Calculated properties

We ran RPBE//rev-vdW-DF2 on CH2OH* → CH2* + OH* on Mo(110) and found that its activation barrier relative to the adsorbed reactant is 0.31 eV.
We ran rev-vdW-DF2 on the reaction H2* → 2 H* on Si-terminated CoSi2(111) precovered with 13.5 Si per nm² (1.12 nm² cell) (remark: this method missed its lab check on clean surfaces' barriers; the saddle has no imaginary mode on a rigid slab) and found that its activation barrier relative to the adsorbed reactant is 0.67 eV, its reverse activation energy relative to the separately adsorbed products is 1.38 eV and its transition-state energy referenced to the vapor-phase reactant is 0.60 eV.
We ran RPBE//rev-vdW-DF2 on the reaction CHCHO* → C2H2* + O* on Ru(0001) and found that its activation barrier relative to the adsorbed reactant is 1.19 eV.
We ran RPBE//rev-vdW-DF2 on the reaction C6H6* → CHCHCHCHCHCH* on Rh(111) and found that its activation barrier relative to the adsorbed reactant is 1.50 eV and its transition-state energy referenced to the vapor-phase reactant is 0.89 eV.
We ran RPBE//rev-vdW-DF2 on Si(CH3)2(OC(CF3)(CHC(CF3)(O)))* → Si(CH3)(OC(CF3)(CHC(CF3)(O)))* + CH3* on the Ir(111) surface and found that its activation barrier relative to the adsorbed reactant is 0.53 eV.